Relaxed structures from a DFT study of interstitial Zr at the Frank partial of vacancy type in Si (Fd-3m)

They can include metastable forms and reference structures, such as a clean host or a free molecule. Learned potentials proposed many of the starting structures, and made any amorphous part.

The defect in the dipole's cell (Si616Zr, charge +1, net moment 1 μB), relaxed in r2SCAN:
617
Lattice="21.269 -20.057 -2.2998 19.0102 20.057 1.6686 0 0 15.3992" pbc="T T T"
Si 31.862 -7.081 -0.561
Si 34.046 -6.092 -0.581
Si 34.066 -3.705 -0.6
Si 29.576 -3.259 -0.609
Si 36.293 -2.816 -0.623
Si 22.995 -13.386 -0.36
Si 23.023 -11.036 -0.365
Si 29.714 -10.61 -0.45
Si 25.252 -10.172 -0.397
Si 25.28 -7.816 -0.398
Si 20.74 -7.293 -0.358
Si 27.47 -6.832 -0.44
Si 20.735 -4.985 -0.355
Si 27.485 -4.464 -0.426
Si 22.936 -4.21 -0.367
Si 18.603 -1.133 -0.37
Si 18.444 -17.279 -0.324
Si 20.716 -16.521 -0.345
Si 20.739 -14.172 -0.336
Si 16.189 -13.304 -0.29
Si 16.202 -10.941 -0.287
Si 18.484 -10.332 -0.325
Si 18.5 -8.013 -0.335
Si 14.022 -6.865 -0.288
Si 14.04 -4.533 -0.326
Si 16.347 -4.163 -0.344
Si 22.77 -1.928 -0.298
Si 11.755 -9.683 -0.175
Si 11.731 -7.301 -0.152
Si 24.881 -1.105 -0.233
Si 7.355 -6.035 -0.074
Si 24.889 1.164 -0.142
Si 7.391 -3.622 -0.038
Si 9.662 -2.876 -0.043
Si 2.822 -0.38 0.042
Si 27.182 1.395 -0.011
Si 7.314 0.442 0.131
Si 9.55 -0.344 0.244
Si 30.68 0.352 1.109
Si 32.976 -0.474 1.194
Si 30.734 -3.944 1.323
Si 32.905 -2.911 1.3
Si 13.185 -1.36 1.275
Si 39.717 -0.385 1.306
Si 37.474 0.395 1.295
Si 30.726 -6.361 1.371
Si 15.463 -1.136 1.43
Si 30.581 3.03 1.437
Si 32.879 3.707 1.406
Si 32.918 6.128 1.435
Si 26.369 -13.261 1.536
Si 26.394 -10.887 1.524
Si 28.577 -9.895 1.482
Si 28.61 -7.51 1.475
Si 24.124 -7.14 1.535
Si 24.122 -4.812 1.549
Si 26.311 -3.865 1.524
Si 15.442 1.129 1.526
Si 21.862 -17.287 1.579
Si 24.12 -16.488 1.569
Si 17.317 -14.116 1.624
Si 24.139 -14.127 1.562
Si 19.595 -13.419 1.594
Si 19.622 -11.08 1.594
Si 21.877 -10.315 1.565
Si 15.11 -10.08 1.648
Si 21.896 -7.982 1.562
Si 15.109 -7.737 1.63
Si 17.4 -7.235 1.593
Si 17.422 -4.937 1.581
Si 19.641 -4.222 1.573
Si 12.968 -3.645 1.597
Si 19.617 -1.917 1.562
Si 21.761 -1.146 1.621
Si 17.551 1.949 1.6
Si 26.252 6.929 1.631
Si 28.519 7.46 1.56
Si 28.503 9.821 1.56
Si 24.077 10.991 1.625
Si 24.093 13.351 1.631
Si 12.835 -10.618 1.729
Si 26.086 -1.572 1.695
Si 21.727 1.155 1.669
Si 17.363 4.226 1.678
Si 23.942 4.197 1.667
Si 12.778 4.415 1.738
Si 26.24 4.591 1.66
Si 19.561 5.006 1.67
Si 19.548 7.313 1.677
Si 14.994 7.798 1.713
Si 21.784 8.044 1.66
Si 15.026 10.157 1.714
Si 21.799 10.362 1.654
Si 17.252 11.037 1.686
Si 17.283 13.389 1.681
Si 19.537 14.184 1.663
Si 19.567 16.534 1.668
Si 21.839 17.293 1.662
Si 8.406 -6.962 1.844
Si 10.656 -6.351 1.798
Si 10.664 -3.936 1.841
Si 23.874 1.922 1.763
Si 12.804 6.791 1.752
Si 10.567 10.577 1.765
Si 3.978 -3.547 1.913
Si 6.247 -2.792 1.903
Si 3.994 2.801 1.944
Si 10.695 3.143 1.931
Si 6.231 3.659 1.935
Si 6.239 6.051 1.909
Si 8.419 7.045 1.876
Si 6.196 -0.382 2.031
Si 27.695 0.147 1.987
Si 3.958 0.41 1.98
Si 10.57 0.681 2.225
Si 29.701 -0.692 2.965
Si 12.612 -0.113 3.143
Si 34.083 0.407 3.133
Si 34.05 -3.664 3.236
Si 29.586 -3.174 3.229
Si 36.282 -2.796 3.225
Si 36.317 -0.401 3.191
Si 31.867 -7.077 3.294
Si 34.04 -6.063 3.26
Si 34.028 2.825 3.288
Si 36.298 3.576 3.269
Si 29.715 -10.608 3.401
Si 27.477 -6.809 3.411
Si 27.501 -4.432 3.425
Si 16.46 -1.897 3.375
Si 14.235 1.583 3.446
Si 29.603 4.051 3.4
Si 29.609 6.462 3.429
Si 31.861 7.053 3.381
Si 18.437 -17.277 3.516
Si 20.71 -16.522 3.506
Si 20.739 -14.172 3.514
Si 22.995 -13.384 3.49
Si 23.025 -11.033 3.485
Si 18.48 -10.337 3.525
Si 25.254 -10.164 3.453
Si 18.497 -8.018 3.515
Si 25.286 -7.806 3.452
Si 20.737 -7.296 3.492
Si 20.73 -4.989 3.495
Si 14.038 -4.538 3.523
Si 16.344 -4.165 3.505
Si 22.93 -4.214 3.484
Si 22.764 -1.933 3.549
Si 18.603 -1.135 3.477
Si 18.561 1.165 3.526
Si 25.166 10.133 3.545
Si 27.43 10.719 3.496
Si 16.182 -13.314 3.558
Si 16.197 -10.951 3.563
Si 14.019 -6.871 3.561
Si 24.874 -1.112 3.615
Si 20.705 1.937 3.585
Si 27.308 3.694 3.584
Si 13.979 3.865 3.637
Si 20.653 4.243 3.592
Si 16.167 4.816 3.613
Si 22.866 4.968 3.591
Si 16.162 7.142 3.63
Si 22.882 7.267 3.585
Si 25.166 7.788 3.56
Si 18.386 7.993 3.607
Si 18.404 10.325 3.607
Si 13.887 10.866 3.649
Si 20.655 11.1 3.584
Si 13.917 13.238 3.641
Si 20.683 13.439 3.585
Si 16.139 14.125 3.611
Si 22.958 14.147 3.563
Si 16.165 16.489 3.607
Si 18.419 17.295 3.597
Si 11.756 -9.697 3.673
Si 11.729 -7.31 3.697
Si 24.854 1.156 3.716
Si 11.669 7.481 3.69
Si 11.706 9.867 3.685
Si 7.352 -6.027 3.779
Si 7.39 -3.617 3.814
Si 9.663 -2.875 3.807
Si 9.561 6.316 3.8
Si 2.824 -0.38 3.895
Si 0.578 0.393 3.872
Si 27.134 1.395 3.867
Si 7.367 2.876 3.863
Si 9.55 3.888 3.85
Si 7.314 0.442 3.982
Si 9.551 -0.343 4.094
Si 30.742 0.378 4.919
Si 32.969 -0.43 5.032
Si 13.186 -1.362 5.124
Si 37.456 0.395 5.127
Si 30.723 -6.337 5.213
Si 30.737 -3.903 5.161
Si 32.912 -2.872 5.153
Si 39.704 -0.381 5.152
Si 30.615 2.925 5.244
Si 32.883 3.665 5.232
Si 28.577 -9.889 5.33
Si 28.614 -7.5 5.323
Si 15.464 -1.136 5.28
Si 32.917 6.087 5.278
Si 21.859 -17.287 5.428
Si 24.118 -16.488 5.419
Si 24.139 -14.126 5.412
Si 19.593 -13.421 5.443
Si 26.369 -13.259 5.386
Si 19.62 -11.082 5.443
Si 26.395 -10.884 5.373
Si 21.875 -10.316 5.414
Si 21.895 -7.983 5.412
Si 17.396 -7.239 5.443
Si 24.122 -7.14 5.384
Si 17.418 -4.941 5.43
Si 24.12 -4.813 5.398
Si 19.637 -4.225 5.423
Si 26.309 -3.864 5.373
Si 12.968 -3.647 5.446
Si 19.613 -1.92 5.411
Si 15.445 1.128 5.375
Si 17.555 1.947 5.449
Si 28.541 7.389 5.377
Si 28.514 9.773 5.392
Si 17.315 -14.121 5.472
Si 15.106 -10.088 5.496
Si 15.106 -7.743 5.48
Si 26.07 -1.576 5.549
Si 21.755 -1.148 5.469
Si 21.709 1.152 5.523
Si 17.362 4.224 5.528
Si 23.944 4.191 5.515
Si 26.245 4.581 5.51
Si 19.559 5.005 5.52
Si 26.258 6.917 5.477
Si 19.547 7.311 5.528
Si 21.782 8.043 5.512
Si 21.797 10.362 5.505
Si 17.253 11.036 5.537
Si 24.075 10.99 5.476
Si 17.285 13.389 5.533
Si 24.092 13.352 5.481
Si 19.537 14.185 5.514
Si 19.567 16.535 5.521
Si 21.839 17.294 5.513
Si 12.832 -10.635 5.576
Si 10.656 -6.355 5.646
Si 23.851 1.918 5.62
Si 12.779 4.412 5.587
Si 12.806 6.787 5.6
Si 14.995 7.795 5.564
Si 15.029 10.153 5.566
Si 10.569 10.578 5.617
Si 8.409 -6.972 5.683
Si 10.664 -3.939 5.69
Si 8.42 7.047 5.726
Si 3.978 -3.547 5.763
Si 6.246 -2.791 5.754
Si 27.686 0.128 5.848
Si 3.96 0.411 5.831
Si 3.994 2.802 5.795
Si 10.696 3.142 5.781
Si 6.23 3.66 5.785
Si 6.239 6.052 5.759
Si 6.197 -0.382 5.882
Si 10.572 0.68 6.075
Si 29.719 -0.682 6.768
Si 36.318 -0.399 7.037
Si 12.614 -0.114 6.992
Si 34.083 0.402 6.984
Si 31.871 -7.082 7.126
Si 34.041 -6.062 7.105
Si 34.051 -3.663 7.08
Si 29.591 -3.159 7.076
Si 36.283 -2.794 7.074
Si 34.027 2.818 7.135
Si 36.296 3.571 7.117
Si 29.716 -10.609 7.246
Si 16.46 -1.897 7.225
Si 29.615 3.986 7.218
Si 31.862 7.031 7.22
Si 22.995 -13.384 7.339
Si 23.025 -11.032 7.334
Si 25.255 -10.163 7.302
Si 25.287 -7.804 7.3
Si 20.734 -7.299 7.341
Si 27.479 -6.804 7.259
Si 20.725 -4.993 7.344
Si 27.507 -4.426 7.271
Si 22.925 -4.218 7.331
Si 18.603 -1.135 7.328
Si 14.236 1.582 7.296
Si 29.616 6.413 7.264
Si 27.435 10.704 7.324
Si 18.433 -17.277 7.365
Si 20.708 -16.522 7.356
Si 20.738 -14.172 7.362
Si 16.178 -13.318 7.406
Si 16.195 -10.954 7.412
Si 18.477 -10.34 7.373
Si 18.494 -8.021 7.364
Si 14.019 -6.871 7.41
Si 14.038 -4.538 7.372
Si 16.344 -4.166 7.355
Si 22.75 -1.939 7.399
Si 18.557 1.164 7.38
Si 20.7 1.936 7.442
Si 27.313 3.678 7.433
Si 20.653 4.242 7.441
Si 22.868 4.965 7.439
Si 22.885 7.264 7.432
Si 25.17 7.783 7.405
Si 25.168 10.128 7.391
Si 20.655 11.1 7.434
Si 20.683 13.439 7.435
Si 22.957 14.148 7.413
Si 18.415 17.299 7.445
Si 11.756 -9.7 7.517
Si 11.729 -7.313 7.545
Si 24.856 -1.118 7.467
Si 13.979 3.864 7.487
Si 16.168 4.813 7.464
Si 16.163 7.139 7.481
Si 11.671 7.477 7.537
Si 18.386 7.992 7.457
Si 11.71 9.862 7.53
Si 18.404 10.324 7.457
Si 13.885 10.874 7.493
Si 13.914 13.252 7.481
Si 16.138 14.131 7.458
Si 16.159 16.495 7.45
Si 7.355 -6.035 7.623
Si 24.837 1.149 7.568
Si 9.562 6.315 7.648
Si 7.392 -3.622 7.661
Si 9.663 -2.877 7.656
Si 2.82 -0.379 7.742
Si 0.573 0.394 7.716
Si 27.115 1.382 7.714
Si 7.368 2.876 7.712
Si 9.551 3.887 7.699
Si 7.316 0.443 7.831
Si 9.552 -0.345 7.943
Si 30.727 0.342 8.75
Si 32.962 -0.447 8.872
Si 30.732 -6.365 9.048
Si 30.747 -3.947 8.987
Si 32.911 -2.89 9.002
Si 13.186 -1.362 8.974
Si 39.706 -0.382 9
Si 37.46 0.395 8.97
Si 15.465 -1.136 9.13
Si 30.61 2.906 9.102
Si 32.878 3.654 9.079
Si 32.913 6.079 9.127
Si 26.369 -13.261 9.235
Si 26.395 -10.887 9.221
Si 28.578 -9.895 9.177
Si 28.614 -7.51 9.167
Si 24.12 -7.143 9.232
Si 24.117 -4.816 9.245
Si 26.305 -3.871 9.217
Si 15.443 1.128 9.227
Si 28.538 7.402 9.193
Si 28.511 9.78 9.226
Si 21.863 -17.288 9.273
Si 24.121 -16.489 9.268
Si 17.309 -14.121 9.322
Si 24.139 -14.127 9.26
Si 19.589 -13.423 9.292
Si 19.619 -11.083 9.292
Si 21.874 -10.318 9.263
Si 15.108 -10.082 9.344
Si 21.894 -7.985 9.26
Si 15.107 -7.738 9.329
Si 17.398 -7.236 9.292
Si 17.42 -4.939 9.281
Si 19.638 -4.224 9.273
Si 12.968 -3.647 9.295
Si 19.612 -1.919 9.264
Si 21.755 -1.148 9.324
Si 17.552 1.947 9.302
Si 26.26 6.914 9.323
Si 24.078 10.989 9.323
Si 24.093 13.35 9.329
Si 12.835 -10.627 9.426
Si 26.054 -1.584 9.398
Si 21.712 1.152 9.378
Si 17.363 4.224 9.379
Si 23.944 4.19 9.363
Si 12.778 4.412 9.437
Si 26.245 4.576 9.355
Si 19.561 5.005 9.37
Si 19.549 7.311 9.377
Si 14.994 7.797 9.411
Si 21.785 8.043 9.36
Si 15.027 10.155 9.41
Si 21.799 10.361 9.353
Si 17.252 11.037 9.385
Si 17.283 13.39 9.38
Si 19.536 14.186 9.363
Si 19.565 16.537 9.367
Si 21.837 17.295 9.362
Si 8.41 -6.974 9.531
Si 10.657 -6.355 9.493
Si 10.664 -3.938 9.539
Si 23.855 1.917 9.479
Si 12.806 6.787 9.45
Si 10.571 10.575 9.457
Si 3.978 -3.548 9.611
Si 6.247 -2.794 9.602
Si 3.995 2.802 9.642
Si 10.696 3.142 9.631
Si 6.231 3.659 9.633
Si 6.24 6.051 9.607
Si 8.42 7.046 9.573
Si 6.197 -0.383 9.729
Si 27.671 0.118 9.69
Si 3.96 0.41 9.678
Si 10.571 0.68 9.925
Si 29.676 -0.845 10.509
Si 12.612 -0.115 10.842
Si 34.08 0.386 10.822
Si 34.063 -3.692 10.916
Si 29.575 -3.253 10.893
Si 36.286 -2.802 10.921
Si 36.32 -0.406 10.874
Si 31.865 -7.083 10.981
Si 34.043 -6.082 10.95
Si 34.009 2.811 10.993
Si 36.285 3.567 10.965
Si 29.587 4.08 11.019
Si 29.714 -10.611 11.097
Si 25.28 -7.816 11.149
Si 27.471 -6.832 11.106
Si 27.488 -4.465 11.114
Si 16.46 -1.896 11.076
Si 14.233 1.583 11.147
Si 29.599 6.474 11.093
Si 31.859 7.041 11.065
Si 18.447 -17.284 11.196
Si 20.718 -16.523 11.202
Si 20.737 -14.174 11.21
Si 22.994 -13.387 11.188
Si 23.022 -11.037 11.183
Si 18.485 -10.33 11.223
Si 25.251 -10.172 11.152
Si 18.5 -8.013 11.214
Si 20.739 -7.294 11.19
Si 20.731 -4.988 11.194
Si 14.039 -4.536 11.222
Si 16.345 -4.164 11.205
Si 22.932 -4.215 11.182
Si 18.603 -1.134 11.18
Si 18.557 1.165 11.232
Si 25.169 10.13 11.24
Si 27.437 10.701 11.171
Si 16.187 -13.296 11.256
Si 16.202 -10.935 11.263
Si 14.02 -6.868 11.26
Si 22.757 -1.935 11.253
Si 24.865 -1.114 11.326
Si 20.7 1.938 11.294
Si 27.307 3.688 11.287
Si 13.979 3.865 11.338
Si 20.655 4.243 11.291
Si 16.167 4.816 11.313
Si 22.871 4.967 11.288
Si 16.162 7.142 11.329
Si 22.887 7.265 11.281
Si 25.172 7.785 11.252
Si 18.386 7.993 11.306
Si 18.404 10.325 11.305
Si 13.885 10.869 11.339
Si 20.656 11.1 11.282
Si 13.915 13.244 11.323
Si 20.683 13.438 11.283
Si 16.138 14.128 11.307
Si 22.958 14.147 11.261
Si 16.161 16.492 11.296
Si 18.416 17.298 11.294
Si 11.756 -9.691 11.366
Si 11.729 -7.306 11.394
Si 24.868 1.153 11.419
Si 11.669 7.48 11.386
Si 11.707 9.866 11.378
Si 7.355 -6.036 11.472
Si 7.392 -3.623 11.51
Si 9.663 -2.877 11.505
Si 9.55 3.888 11.549
Si 9.561 6.315 11.497
Si 2.825 -0.381 11.59
Si 0.579 0.393 11.562
Si 27.156 1.383 11.565
Si 7.367 2.875 11.562
Si 7.314 0.442 11.68
Si 9.55 -0.344 11.792
Si 30.71 -0.056 12.478
Si 33.045 -0.605 12.691
Si 13.185 -1.361 12.825
Si 39.716 -0.386 12.846
Si 37.472 0.391 12.8
Si 30.72 -6.367 12.908
Si 30.728 -3.947 12.851
Si 32.938 -2.983 12.863
Si 32.88 3.73 12.926
Si 28.576 -9.901 13.029
Si 28.609 -7.519 13.02
Si 15.463 -1.136 12.981
Si 30.484 3.287 13.016
Si 32.917 6.141 12.999
Si 21.862 -17.289 13.126
Si 24.12 -16.49 13.118
Si 24.138 -14.129 13.11
Si 19.593 -13.425 13.142
Si 26.368 -13.263 13.085
Si 19.618 -11.083 13.143
Si 26.393 -10.89 13.072
Si 21.874 -10.319 13.113
Si 21.894 -7.985 13.111
Si 17.403 -7.23 13.142
Si 24.122 -7.145 13.083
Si 17.424 -4.934 13.131
Si 24.122 -4.817 13.096
Si 19.643 -4.22 13.123
Si 26.313 -3.875 13.067
Si 12.968 -3.646 13.146
Si 19.616 -1.915 13.115
Si 15.441 1.129 13.077
Si 28.536 7.412 13.061
Si 28.511 9.787 13.081
Si 17.308 -14.117 13.17
Si 15.116 -10.068 13.197
Si 15.113 -7.728 13.181
Si 26.081 -1.584 13.246
Si 21.759 -1.145 13.175
Si 21.721 1.155 13.225
Si 17.55 1.949 13.152
Si 17.363 4.226 13.228
Si 23.947 4.195 13.215
Si 26.247 4.59 13.209
Si 19.561 5.006 13.22
Si 26.258 6.925 13.176
Si 19.549 7.313 13.226
Si 21.785 8.044 13.209
Si 21.799 10.362 13.202
Si 17.252 11.037 13.235
Si 24.078 10.989 13.172
Si 17.283 13.389 13.229
Si 24.093 13.351 13.178
Si 19.537 14.185 13.212
Si 19.567 16.535 13.215
Si 21.839 17.293 13.211
Si 12.841 -10.598 13.279
Si 10.657 -6.353 13.344
Si 23.867 1.922 13.322
Si 12.778 4.415 13.287
Si 12.804 6.79 13.3
Si 14.994 7.798 13.262
Si 15.026 10.157 13.261
Si 10.569 10.575 13.31
Si 8.409 -6.971 13.383
Si 10.664 -3.937 13.389
Si 8.419 7.045 13.423
Si 3.978 -3.548 13.461
Si 6.247 -2.794 13.452
Si 27.726 0.101 13.523
Si 3.96 0.409 13.529
Si 3.995 2.801 13.493
Si 10.695 3.143 13.481
Si 6.231 3.659 13.483
Si 6.239 6.05 13.457
Si 6.197 -0.384 13.58
Si 10.57 0.681 13.774
Zr 31.728 1.403 14.322
Si 29.696 -0.849 14.432
Si 36.397 -0.419 14.736
Si 12.611 -0.114 14.692
Si 34.151 0.271 14.681
Si 36.334 3.563 14.807
Si 16.461 -1.895 14.926
Si 34.046 2.884 14.853
Si 31.854 7.08 14.938
Si 14.232 1.584 14.997
Si 29.582 4.219 14.991
Si 29.581 6.574 15.026
Si 27.435 10.705 15.028
Si 18.56 1.166 15.079
Si 20.703 1.939 15.14
Si 27.316 3.711 15.139
Si 20.655 4.244 15.141
Si 22.869 4.969 15.139
Si 22.885 7.267 15.132
Si 25.169 7.79 15.105
Si 25.168 10.134 15.092
Si 20.656 11.1 15.132
Si 20.683 13.438 15.133
Si 22.958 14.147 15.112
Si 16.164 16.489 15.144
Si 18.419 17.294 15.143
Si 13.978 3.866 15.187
Si 16.167 4.817 15.163
Si 16.162 7.143 15.179
Si 11.669 7.481 15.238
Si 18.386 7.993 15.156
Si 11.705 9.868 15.231
Si 18.404 10.326 15.155
Si 13.885 10.87 15.192
Si 13.914 13.245 15.18
Si 16.138 14.125 15.157
Si 9.561 6.316 15.348
Si 0.574 0.392 15.416
Si 7.367 2.876 15.412
Si 9.55 3.889 15.399
